Formula, Symmetry, Theory, Remark, Formation energy [eV/atom]
ZnCdHg4Se2Te4, C2, r2SCAN+rVV10, -, -0.27
Cu₄NiU, F4̄3m, DFT-HSE06, -, 0.12
C₆Br₄F₈N₂O₆, P1̄, DFT (LDA), doubtful: it includes the strain energy of another functional's geometry, -0.92
MoTiN₂, R3̄m, DFT-HSE06, doubtful: it includes the strain energy of another functional's geometry, -1.00
MgCa₂Si₂S₇, P4̄2₁m, DFT-PBEsol, -, -1.30
In4N2AsSb, Pmm2, TM, -, 0.20
PbCuY, P6₃/mmc, rev-vdW-DF2, -, -0.39
V₂SiAs₂S₂, P6̄m2, PET-MAD-S 1.6 (machine-learned potential), -, -0.17
AgPd₅Se, P4/mmm, optB88-vdW, doubtful: it includes the strain energy of another functional's geometry, -0.10
Al₆Pt₂CoRu, P3m1, DFT-r2SCAN, -, -0.74
ZrRe3S5Te3, P3m1, MACE-MPA-0 (machine-learned potential), doubtful: it includes the strain energy of another functional's geometry, -0.31
BaGe₅, P6/mmm, DFT-PBEsol, -, -0.25
CoTi₂, Fd3̄m, SevenNet-l3i5 (machine-learned potential), -, -0.35
CrP2, P-6m2, DFT-r2SCAN, -, -0.29
Al₄TiIr₃, P2/m, DFT-r2SCAN, -, -0.83
Ag2CdSnSe2Te2, C2, DFT-HSE06, -, -0.38